Simulation summary

transition-state theory on optB88-vdW//r2SCAN+rVV10 predicts that the reaction Ru(chd)(CO)3 → Ru(CO)3* + chd* (Ru(chd)(CO)3 = tricarbonyl(1,3-cyclohexadiene)ruthenium) on bare Cu(111) (0.88 nm² cell, gas at 10 Pa) (remark: r2SCAN+rVV10 missed its lab check on sticking probabilities; a lower path may exist; a lower, reacted state exists; crowded by its periodic images; the product can fall back, so it assumes a further step that takes 1 s) has a log10(net TOF / s⁻¹) at 150 °C, without competing reactions of 2.0, a log10(net TOF / s⁻¹) at 250 °C, without competing reactions of -0.8, a log10(net TOF / s⁻¹) at 350 °C, without competing reactions of -2.7 and a log10(net TOF / s⁻¹) at 450 °C, without competing reactions of -4.0.
transition-state theory on HSE06-D3(BJ)//r2SCAN+rVV10 gives the reaction [C2H3O2]* + MoF6 → F* + [C2H3O2]MoF5 at a full inhibitor layer of acetic acid (bound by AcOH + OH* → C2H3O2* + H2O; 3.4 per nm²), less one molecule per cell, on a-SiO₂ with a surface OH coverage of 4.1 per nm² (1.45 nm² cell, gas at 10 Pa) (remark: not checked against measurements; from a constrained structure, not a true saddle; one patch of a glass that a learned potential made; the slab has a lower form; with estimated vibrations) a log10(net TOF / s⁻¹) at 250 °C, without competing reactions of -7.2, a log10(net TOF / s⁻¹) at 400 °C, without competing reactions of -5.6 and a log10(net TOF / s⁻¹) at 550 °C, without competing reactions of -4.5.
transition-state theory on rev-vdW-DF2//r2SCAN+rVV10 predicts that the reaction Ru(tmm)(CO)3 → Ru(tmm)(CO)3* (between the inhibitors; Ru(tmm)(CO)3 = tricarbonyl(trimethylenemethane)ruthenium) at a full inhibitor layer of thiophene (bound by thiophene → C4H4S*; 2.5 per nm²), less one molecule per cell, on bare Ru(0001) (1.57 nm² cell, gas at 10 Pa) (remark: not checked against measurements; from a constrained structure, not a true saddle; the product can fall back, so it assumes a further step that takes 1 s; the top may be a constrained point on the way into the layer; with estimated vibrations) has a log10(net TOF / s⁻¹) at 150 °C, without competing reactions of 2.5, a log10(net TOF / s⁻¹) at 250 °C, without competing reactions of -0.1 and a log10(net TOF / s⁻¹) at 350 °C, without competing reactions of -2.3.
transition-state theory on rev-vdW-DF2//r2SCAN+rVV10 gives the reaction [C4H10O3P]H* + HfCp(NMe2)3 → [C4H10O3P]Hf(C5H5)(NMe2)2* + HNMe2 (HfCp(NMe2)3 = (cyclopentadienyl)tris(dimethylamido)hafnium) at a full inhibitor layer of butylphosphonic acid (bound by BuPO3H2 → PC4H10O3* + ½ H2; 5.4 per nm²), less one molecule per cell, on W(110) (clean surface) (1.48 nm² cell, gas at 10 Pa) (remark: not checked against measurements; a higher saddle may lie on the way; a product has no bond to the surface, and might desorb; an unconfirmed saddle; the reference layer relaxed to a lower form; the separated products may be too high; with estimated vibrations) a log10(net TOF / s⁻¹) at 150 °C, without competing reactions of -18.6, a log10(net TOF / s⁻¹) at 250 °C, without competing reactions of -16.4 and a log10(net TOF / s⁻¹) at 350 °C, without competing reactions of -14.9.
transition-state theory on ωB97M-V//r2SCAN+rVV10 predicts that the reaction Hf(NMe2)4 → HfC8H24N4(H)* (in which the surface's O-H bond parts, with what it took from the surface in brackets; Hf(NMe2)4 = tetrakis(dimethylamido)hafnium) at a full inhibitor layer of trimethoxy(phenyl)silane (bound by SiPh(OMe)3 + H* → SiC8H11O2* + CH4O; 2.5 per nm²), less one molecule per cell, on a-HfO₂ with a surface OH coverage of 6.7 per nm² (1.19 nm² cell, gas at 10 Pa) (remark: not checked against measurements; a product has no bond to the surface, and might desorb; one patch of a glass that a learned potential made; the product can fall back, so it assumes a further step that takes 1 s; the reference layer relaxed to a lower form; with estimated vibrations) has a log10(net TOF / s⁻¹) at 150 °C, without competing reactions of -15.5, a log10(net TOF / s⁻¹) at 250 °C, without competing reactions of -16.5 and a log10(net TOF / s⁻¹) at 350 °C, without competing reactions of -17.2.
transition-state theory on optB88-vdW//r2SCAN+rVV10 predicts that the reaction C5H4N* + H2O → pyridine + OH* at a full inhibitor layer of pyridine (bound by pyridine → C5H4N* + ½ H2; 4.5 per nm²) on bare TiN(100) slab (1.78 nm² cell, gas at 10 Pa) (remark: r2SCAN+rVV10 missed its lab check on layers' densities and losses) has a log10(net TOF / s⁻¹) at 150 °C, without competing reactions of 4.1, a log10(net TOF / s⁻¹) at 250 °C, without competing reactions of 4.7, a log10(net TOF / s⁻¹) at 350 °C, without competing reactions of 4.7 and a log10(net TOF / s⁻¹) at 450 °C, without competing reactions of 4.6.
transition-state theory on optB88-vdW//r2SCAN+rVV10 predicts that the reaction N-H* + Ru(EtCp)2 → N-Ru(EtCp)* + EtCpH (Ru(EtCp)2 = bis(ethylcyclopentadienyl)ruthenium) at a full inhibitor layer of pivalic acid (bound by tBuCOOH + NH2* → C5H9O2* + NH3; 3.4 per nm²) on amorphous Si₃N₄ film surface with NH₂ and NH site densities of 4.3 and 4.3 nm⁻², respectively (1.16 nm² cell, gas at 10 Pa) (remark: not checked against measurements; a structure isn't fully relaxed; from a constrained structure, not a true saddle; its edge-sharing tetrahedra may be unusually reactive; one patch of a glass that a learned potential made; the final products' energy is unknown; the slab has a lower form; with estimated vibrations) has a log10(net TOF / s⁻¹) at 150 °C, without competing reactions of -107.5, a log10(net TOF / s⁻¹) at 250 °C, without competing reactions of -87.2 and a log10(net TOF / s⁻¹) at 350 °C, without competing reactions of -73.4.